Calculated properties

AlMn2Mo (No. 225) was studied in PET-OMat-S (machine-learned potential), where its volume equals 12.8 Å³/atom. When WSi2 (tetragonal, I4/mmm) is measured, the formation enthalpy is -92.9 kJ/mol. hexagonal WSi2 (P6222) was studied in DFT-PBEsol, where its formation energy equals -0.37 eV/atom. The P(Te) defect (site 2 of 4) in AsTe2 (No. 4) (substituted fraction x = 1/24) was studied in rVV10, where its density of states within about 0.4 eV of the Fermi level equals 0.421 states/eV per atom. The (11-20) surface of Sn2GeSe3 (P3m1) (8.2 Å film) was studied in hybrid DFT (HSE06), where its calculated band gap equals 1.27 eV. Within DFT (r2SCAN), Ru substituting for Ti in TiRh3 (Pm-3m) (1 in 8) is found to have a substitution energy of 2.61 eV. the In2Au6Pd (010) surface (No. 12) (6.2 Å thick) was studied in DFT (r2SCAN), where its mean distance to the nearest neighbour equals 2.817 Å, its distance between the film's outermost nuclei equals 4.531 Å and its shortest distance between two atoms equals 2.694 Å. The neutral Va(Na) defect in AlFeNaH6 (No. 149) (72-site supercell, all Δμ = 0 relative to the elemental phases) was studied in PET-OMat-S (machine-learned potential), where its formation energy equals 1.06 eV. The Ta(Y) defect (next to 4 P) in Y4AsP2 (No. 11) (substituted fraction x = 1/16) was studied in DFT (r2SCAN), where its substitution energy equals 3.37 eV. AlAg4Cu4 (No. 8) was studied in hybrid DFT (HSE06), where its formation energy equals 0.01 eV/atom. Within DFT-PBEsol, the S(Te) defect (site 1 of 7) in HgCd6Te7 (No. 1) (substituted fraction x = 1/14) is found to have a calculated widest gap near the Fermi level of 0.367 eV and a calculated gap between filled and empty levels of 0.367 eV. Hg2Cd2SeTe2S (No. 8) was studied in hybrid DFT (HSE06), where its calculated band gap equals 0.17 eV. the GaPd2Ca2 (100) surface (No. 15) (19.1 Å thick) was studied in BEEF-vdW, where its density of states within about 0.2 eV of the Fermi level equals 0.451 states/eV per atom. Within r2SCAN+D3(BJ), SiTeI (C2/m) is found to have a formation energy of -0.33 eV/atom. The In(Sn) defect in HfSnK2Se4 (No. 10) (substituted fraction x = 1/4) was studied in BEEF-vdW (remark: doubtful: it includes the strain energy of another functional's geometry), where its substitution energy equals 0.22 eV. Within DFT-PBEsol, NiMnF6 (No. 148) is found to have a shear modulus (Hill average) of 38.93 GPa, a Young's modulus (Hill average) of 86.30 GPa, an elastic constant C11 of 76.91 GPa, an elastic constant C12 of -12.42 GPa, an elastic constant C13 of 32.78 GPa and an elastic constant C33 of 110.8 GPa. the AuPdCa2 (110) surface (No. 225) (10.0 Å thick) was studied in DFT-PBEsol, where its density of states within about 0.2 eV of the Fermi level equals 0.435 states/eV per atom. Within MACE-MPA-0+D3(BJ) (machine-learned potential), the neutral Li(i) defect in BiScBa2O6 (No. 148) (30-site supercell, all Δμ = 0 relative to the elemental phases) is found to have a formation energy of -0.96 eV. Within DFT (r2SCAN), the Sn2Ga3FeSc3 (10-10) surface (No. 189) (18.0 Å thick) is found to have a density of states within about 0.2 eV of the Fermi level of 0.384 states/eV per atom. The Re(W) defect (next to 4 Mo and 4 W) in MoW2Nb (No. 216) (substituted fraction x = 1/16) was studied in DFT-PBEsol, where its density of states within about 0.4 eV of the Fermi level equals 0.470 states/eV per atom. Within PBEsol+DMFT, the (11-20) surface of Ti3VCN3 (R3m) (4.4 Å film) is found to have a largest lasting moment of a d shell in the paramagnet of 0.263 μB, a largest instantaneous moment of a d shell of 1.785 μB and a mass enhancement of the quasiparticles of 1.215. The neutral Va(Pt) defect in D019 PtCo3 (Pt-rich environment, 24 atoms per supercell) was studied in SevenNet-0 (machine-learned potential), where its formation energy equals 1.66 eV. The Co(Si) defect in Zr2Si (No. 140) (substituted fraction x = 1/8) was studied in DFT (r2SCAN), where its density of states within about 0.4 eV of the Fermi level equals 0.743 states/eV per atom. Within DFT (r2SCAN), a neutral In-on-Ga antisite (site 1 of 4) in InGa4Al3N8 (P3m1) (48-atom cell) is found to have a mean outward shift of the defect site's first shell of neighbours of 0.159 Å and a largest shift of a host atom of 0.161 Å. In4Ni2Sc3 (No. 174) was studied in optPBE-vdW, where its density of states within about 0.4 eV of the Fermi level equals 0.457 states/eV per atom.